crystal  system  method  remark  diffuseness 1 - p of electron scattering (share of drift momentum lost, 0 if specular)  added resistivity times thickness per surface of a thick film (averaged over current directions) [μΩ cm nm]  added resistivity times thickness per surface of a thick film (current along [1-10], parallel to the steps) [μΩ cm nm]  added resistivity times thickness per surface of a thick film (current along [001], across the steps) [μΩ cm nm]
fcc Ir(110) roughened by a half-monolayer strip of its own atoms between two straight steps  steps about 15.4 Å apart, 84 Å² surface cell  LAK + Boltzmann transport  the same calculation in r2SCAN missed its lab check  0.679  4.82  3.04  6.57